With r²SCAN+D4, we obtain for URb2O4 (#65) (remark: doubtful: it includes the strain energy of another functional's geometry) a formation energy per atom of -2.76 eV per atom. In experiments on URb2O4 (I4/mmm), the formation enthalpy is -1922.7 kJ/mol (298.15 K, solution calorimetry).
Calculations on InCoFe (#107) with HSE06 hybrid DFT (remark: doubtful: it includes the strain energy of another functional's geometry) yield a formation energy per atom of 0.00 eV per atom.
Calculations on ZnCdTl2F6 (#225) with HSE06 hybrid DFT yield a calculated VBM–CBM gap of 5.25 eV.
Calculations on Li4HfSc5 (#123) (on the lattice of Sc5HfCu4) with r2SCAN meta-GGA yield a B_0 of 75 GPa.
Calculations on MoSr3O6 (#14) with r2SCAN meta-GGA yield a V/N of 14.8 Å³/atom.
With HSE06+BSE, we obtain for SiO2 (#9) (-0.75% biaxial strain in the (001) plane) an electron–hole binding energy of the lowest direct excitonic state of 1.423 eV and a refractive index at 589 nm including excitonic effects of 1.558. When unstrained SiO2 (tridymite, Cc) is measured, the refractive index is 1.47 (at 589 nm, average over directions). When unstrained SiO2 (α-quartz, P3121) is measured, the exciton binding energy is 0.6 eV (single crystal, approximate, absorption edge minus first exciton peak).
Calculations on Zr3TiO8 (#115) with DFT (PBEsol) (remark: without LO-TO splitting) yield a highest phonon wavenumber at q = 0 (without LO–TO splitting) of 673 cm^-1.
Calculations on ZnKRbSe (#216) with DD-r²SCANH yield a calculated VBM–CBM gap of 2.86 eV.
Calculations on AuNaC2 (#123) with HSE06 hybrid DFT yield a calculated VBM–CBM gap of 2.02 eV.
Calculations on BiPb2SbTe5 (#1) with r2SCAN meta-GGA yield a calculated VBM–CBM gap of 0.72 eV.
Calculations on Sn3STe2 (#12) (on the lattice of Ge3STe2) with r2SCAN meta-GGA yield a B_0 of 72 GPa.
Calculations on PbLaBiZrO6 (R3) with r2SCAN meta-GGA yield a harmonic mean of the directional hole effective masses of 2.707 m₀ and a median photon energy hν for optical transitions of 6.817 eV.
With DFT (PBEsol), we obtain for WTa3B3 (#160) (+2.25% uniaxial strain along [0001]) an electronic DOS in a window of about ±0.2 eV centered on the Fermi energy of 0.427 states/eV per atom, an E_strained − E_unstrained of 5.467 meV per atom and an axial stress under uniaxial loading (tensile positive) of 6.383 GPa.
Calculations on Sn2IrLi (#63) with SCAN yield an electronic DOS in a window of about ±0.2 eV centered on the Fermi energy of 0.348 states/eV per atom.
With DFT (PBEsol), we obtain for Ru4Cs2As3P (#38) an electronic DOS in a window of about ±0.2 eV centered on the Fermi energy of 0.608 states/eV per atom.
Calculations on InTi2N (#160) with rSCAN yield an electronic DOS in a window of about ±0.2 eV centered on the Fermi energy of 0.556 states/eV per atom and an avg. Fermi velocity v_F of 2.840 10⁵ m/s.